Simulation summary

| crystal | system | functional | remark | result |
|---|---|---|---|---|
| substrate-free Hf0.5Zr0.5O2 film with a thickness of 5 cation layers, cut parallel to the (111) plane of the polar Pca21 crystal | polar c axis, alternating Hf/Zr planes, 1 × (O → 2 F) per 45 Å² surface cell on each side | PBEsol on r²SCAN+rVV10 geometries | not checked against measurements; includes the effect of the field from its faces' net charge | slab excess energy over the bulk crystal and isolated HF and H2O at 0 K, divided by the combined area of both faces 0.570 J/m^2; relative energy (references: monoclinic P21/c bulk, free HF and free H2O, 0 K) 216.6 meV per cation; formation energy of the F-substituted slab from the clean slab and HF with loss of H2O, per O replaced by 2 F (negative if favourable) -2.212 eV |
| a free-standing (100) film of 8 cation layers cut from polar orthorhombic (Pca21) ZrO2 | polar axis c, in-plane lattice relaxed, with areas as cut, bare | HSE06 on r²SCAN+rVV10 geometries | not checked against measurements; the film left that phase as it relaxed, and what it became depends on the search | slab energy in excess of the bulk crystal divided by the total area of both surfaces 1.047 J/m^2; E_rel (reference: bulk monoclinic P21/c) 272.9 meV per cation; size of the vacuum-level shift from one face to the other 0.00 eV |
| vacuum-separated HfO2 (112) slab containing 7 cation planes and constructed from the tetragonal structure (space group P42/nmc) | indices defined for lattice constants 3.6, 3.6, 5.2 Å, nothing adsorbed | PBEsol on r²SCAN+rVV10 geometries | not checked against measurements; the film left that phase as it relaxed, and what it became depends on the search | slab energy in excess of the bulk crystal divided by the total area of both surfaces 1.593 J/m^2; E_rel (reference: bulk monoclinic P21/c) 651.2 meV per cation; size of the vacuum-level shift from one face to the other 0.16 eV |